DFT results

Within HISS+SOC, the (100) surface of TaNbSn in I4mm (7.0 Å film) is found to have a density of states N(E) averaged over approximately EF ± 0.2 eV of 0.506 states/eV per atom.

Within PBEsol, a (001)-oriented slab of Ag3 Au2 Zn6 (around 10 Å in thickness, indices relative to the ordered structure's axes, outermost Au exchanged for Pt) is found to have a density of states N(E) averaged over approximately EF ± 0.2 eV of 0.329 states/eV per atom.